missing O atom near the interface of a SiO2 film on Si(110), a-SiO2 side, 0.2 Å from interface 1, site with 2 Si nearest neighbors by r2SCAN (remark: one site in one model; shallow levels aren't counted) => defect charge stable across the Si bandgap 0.00 e
Si4O5N2 on (001) silicon, Si dangling bond (backed by three Si, a centre of the Pb family) with added F near the interface, 0.9 Å on the silicon side of interface no. 1 by HISS (remark: one site in one model; shallow levels aren't counted; a lower structure may be missing) => defect charge stable across the Si bandgap 0.00 e
a Si dangling bond (backed by three Si) with N in place of the Si near the interface of Al2O3 on Si(001), 0.6 Å into the Si from interface 2, the lower (001) face of Si against Al2O3 by HSE06 (remark: one site in one model; shallow levels aren't counted) => defect charge stable across the Si bandgap 0.00 e
a Si dangling bond (backed by two Si and one O) with added H near the interface of La-doped HfO2/SiO2 on Si(001), 0.4 Å into the Si from interface 4, the lower (001) face of Si against SiO2 by r2SCAN (remark: one site in one model; shallow levels aren't counted; a lower structure may be missing) => defect charge stable across the Si bandgap 0.00 e
H-terminated Si dangling bond (Si2O≡Si-H) near the HfO2/Si(001) interface, distance from interface 2 0.6 Å, within Si, underside (001) face adjoining HfO2 by r2SCAN (remark: one site in one model; shallow levels aren't counted; a lower structure may be missing) => defect charge stable across the Si bandgap 0.00 e
dangling bond on twofold Si-coordinated N with H added near the Si3N4/Si(001) interface, 0.7 Å on the silicon side of interface no. 1 by r2SCAN (remark: one site in one model; shallow levels aren't counted; a lower structure may be missing) => defect charge stable across the Si bandgap 0.00 e